Relaxed structures from a DFT study of gaseous MnCp(CO)2(PH3); name: dicarbonyl(cyclopentadienyl)(phosphine)manganese

They can include metastable forms and fragments. An ion may have rearranged or come apart. Learned potentials proposed many of the starting structures.

The neutral form of MnCp(CO)2(PH3) (7 C, 8 H, 1 Mn, 2 O and 1 P atoms, singlet), relaxed in ωB97X-D3(BJ):
19
pbc="F F F"
Mn 0.045 0.406 -0.175
C -0.353 -1.518 0.668
C -0.874 -0.507 1.522
C -1.847 0.228 0.771
C -1.915 -0.328 -0.531
C -0.985 -1.415 -0.603
H 0.403 -2.255 0.943
H -0.598 -0.336 2.561
H -2.433 1.071 1.136
H -2.563 0.012 -1.338
H -0.806 -2.054 -1.466
C 0.315 2.021 0.532
O 0.451 3.057 1.018
C 0.188 1.003 -1.85
O 0.239 1.364 -2.943
P 2.167 -0.064 -0.087
H 2.666 -1.19 -0.784
H 3.133 0.864 -0.534
H 2.769 -0.359 1.16

The cation of MnCp(CO)2(PH3) (7 C, 8 H, 1 Mn, 2 O and 1 P atoms, charge +1, doublet), relaxed in ωB97X-D3(BJ):
19
pbc="F F F"
Mn 0.03 0.313 -0.247
C -1.667 0.442 1.093
C -1.996 -0.406 0.009
C -1.069 -1.491 -0.008
C -0.172 -1.31 1.086
C -0.532 -0.106 1.761
H -2.185 1.364 1.36
H -2.81 -0.247 -0.7
H -1.07 -2.322 -0.713
H 0.628 -1.992 1.378
H -0.048 0.31 2.645
C 0.316 2.163 -0.099
O 0.481 3.278 0.008
C -0.28 0.597 -2.076
O -0.475 0.747 -3.181
P 2.249 -0.201 -0.539
H 2.508 -1.505 -1.001
H 3.062 0.55 -1.406
H 3.028 -0.183 0.633

The anion of MnCp(CO)2(PH3) (7 C, 8 H, 1 Mn, 2 O and 1 P atoms, charge -1, doublet), relaxed in ωB97X-D3(BJ):
19
pbc="F F F"
Mn 0.036 0.554 -0.241
C -0.444 -1.641 0.726
C -0.911 -0.579 1.542
C -1.898 0.153 0.804
C -1.967 -0.404 -0.494
C -1.025 -1.481 -0.559
H 0.343 -2.35 0.988
H -0.625 -0.392 2.579
H -2.476 1 1.175
H -2.608 -0.064 -1.309
H -0.842 -2.114 -1.429
C 0.321 2.171 0.415
O 0.473 3.24 0.878
C 0.204 1.184 -1.885
O 0.279 1.582 -2.988
P 2.214 -0.09 -0.076
H 2.812 -1.207 -0.749
H 3.205 0.824 -0.523
H 2.909 -0.387 1.144

The neutral form of Mn(CO)2(PH3) (2 C, 3 H, 1 Mn, 2 O and 1 P atoms, quartet), relaxed in ωB97X-D3(BJ):
9
pbc="F F F"
Mn -0.384 0.147 0.159
C -2.231 0.071 -0.207
O -3.372 0.123 -0.332
C -0.914 1.433 1.434
O -1.366 2.195 2.165
P 1.615 -0.794 -0.618
H 2.289 -0.14 -1.669
H 2.723 -0.945 0.239
H 1.64 -2.091 -1.17

The cation of Mn(CO)2(PH3) (2 C, 3 H, 1 Mn, 2 O and 1 P atoms, charge +1, quintet), relaxed in ωB97X-D3(BJ):
9
pbc="F F F"
Mn -0.634 0.028 -0.002
C -2.658 -0.171 -0.256
O -3.767 -0.275 -0.391
C -0.615 1.575 1.359
O -0.597 2.421 2.1
P 1.618 -0.754 -0.597
H 2.48 0.205 -1.152
H 2.408 -1.229 0.461
H 1.765 -1.8 -1.521

The anion of Mn(CO)2(PH3) (2 C, 3 H, 1 Mn, 2 O and 1 P atoms, charge -1, triplet), relaxed in ωB97X-D3(BJ):
9
pbc="F F F"
Mn -1.09 0.542 0.345
C -2.049 -0.542 -0.819
O -2.542 -1.29 -1.59
C -0.269 1.606 1.628
O 0.358 2.227 2.413
P 0.903 -0.418 -0.309
H 1.662 0.173 -1.358
H 2.03 -0.569 0.545
H 0.997 -1.728 -0.855
